Calculated properties

Mo substituting for Cu at the (112)[1-10] symmetric tilt grain boundary in θ-CuAl2, 1.21 solute atoms per nm² / PBEsol (remark: not checked against measurements; may include another fault beside the boundary; a lower structure may exist) / minimum E_seg with respect to an equivalent bulk CuAl2 site (negative if bound) -0.96 eV
alpha-Al2O3 [R-3c], Re on Al's site, net spin 1 μB at charge +3 and 2 μB at charge +2 / r2SCAN (remark: such barriers missed their lab check, and real ones can be far lower) / classical barrier to hole trapping by the defect in charge state +2, from configuration-coordinate curves 0.05 eV / Marcus hole-capture barrier, q = +2 0.05 eV
gas-phase ligand exchange Ni(tmeda)Cl2 + Al(C2H5)3 → Ni(tmeda)(C2H5)Cl + Al(C2H5)2Cl, tmeda: tetramethylethylenediamine / collision-limit rate theory on r²SCAN-D4//ωB97X-D3(BJ) (remark: not checked against measurements; no saddle was found, and the real rate may be far lower; a ground state's spin is unsure) / common logarithm of an upper bound on the second-order rate coefficient in cm³ molecule⁻¹ s⁻¹ at 100 °C in the infinite-pressure limit -11.7 / common logarithm of an upper bound on the second-order rate coefficient in cm³ molecule⁻¹ s⁻¹ at 200 °C in the infinite-pressure limit -11.2 / common logarithm of an upper bound on the second-order rate coefficient in cm³ molecule⁻¹ s⁻¹ at 300 °C in the infinite-pressure limit -10.8 / common logarithm of an upper bound on the second-order rate coefficient in cm³ molecule⁻¹ s⁻¹ at 400 °C in the infinite-pressure limit -10.5
zircon-type hafnium silicate, H interstitial neighboring antisite Si on the Hf sublattice, net charge +1 e / r2SCAN (remark: such values missed their lab check) / initial-state O 1s core-level shift ΔE_B with respect to the perfect crystal for the atom at 1.6 Å from the defect centre 1.04 eV / initial-state O 1s core-level shift ΔE_B with respect to the perfect crystal for the atom at 1.7 Å from the defect centre 1.28 eV / initial-state O 1s core-level binding-energy shift relative to the perfect crystal (single atom 2.1 Å from the defect center, lower value of the 2 inequivalent sites at that distance) -0.23 eV / O 1s BE shift vs. defect-free bulk in the initial-state approximation (single atom 2.1 Å from the defect centre, higher-valued of 2 environments at this distance) 0.88 eV / initial-state O 1s core-level shift ΔE_B with respect to the perfect crystal for the atom at 2.3 Å from the defect centre 1.01 eV / initial-state O 1s core-level shift ΔE_B with respect to the perfect crystal for the atom at 2.4 Å from the defect centre 1.26 eV